Computed values

HSE06 ΔSCF on r²SCAN geometries predicts that Ca on Y's site next to Zr on Y's site in cubic Y2O3 (space group Ia-3) (charge 0, on the Y site with 6 O at 2.28 Å and the Y site with 6 O at 2.25 to 2.33 Å, atom: Ca with 6 O at 2.35 to 2.46 Å, part of the defect) (remark: such values missed their lab check, which had only other elements) has a core-level Ca 2p binding-energy shift (relative to Ca on Y's site at charge -1) of 0.39 eV.